rev-vdW-DF2 run on amorphous SiO2 with 4.1 OH per nm², band of the Si-O stretch of OH bonded to Si (mixed with the antisymmetric Si-O stretch of O bonded to two Si; the lower in wavenumber of 2 such; 2 modes per cell) at the reacting site after the step O-H* + O-SiMe2(NMe2)* → (O)2SiMe2* + HNMe2 (earlier: SiMe2(NMe2)2 binds at O-H and loses NMe2 as HNMe2), 1.5 nm² cell (remark: not checked against measurements; one small patch, and a learned potential made the glass; the product may have lower forms) finished: integrated IR absorption intensity per cell, polarised along the surface normal = 58 km/mol
DFT (PBEsol) run on β-Si3N4(0001) with 6.0 OH and 6.0 NH per nm², band of the O-H stretch of hydrogen-bonded OH bonded to Si (2 modes per cell) at the reacting site before the step O-H* + SiMe3(NMe2) → O-SiMe3* + HNMe2, 1.5 nm² cell (remark: not checked against measurements; rough, from few k-points) finished: per-cell infrared absorption intensity summed over x and y in the surface plane = 2500 km/mol